Simulation summary

- clean C54 TiSi2(001) versus amorphous HfO2 with 6.7 OH groups per nm², initial uptake of tetrakis(dimethylamido)hafnium after the inhibitor bis(dimethylamino)dimethylsilane (100 Pa; a layer with a one-molecule gap in each cell wherever it stays), 10 Pa precursor partial pressure: transition-state theory on rev-vdW-DF2//r²SCAN+rVV10 (no better than guessing on published processes) (remark: this method missed its lab check on sticking probabilities; first steps on ideal surfaces, not a film's selectivity; one patch of a glass that a learned potential made; the slab has a lower form; this approach missed its lab check on selectivity; uptake on HfO2 may be too high; uptake on TiSi2(001) may be too high) log10 of the uptake rate on TiSi2(001) over that on HfO2 (150 °C) 0.0, log10 of the uptake rate on TiSi2(001) over that on HfO2 (250 °C) 0.0, log10 of the uptake rate on TiSi2(001) over that on HfO2 (350 °C) 0.3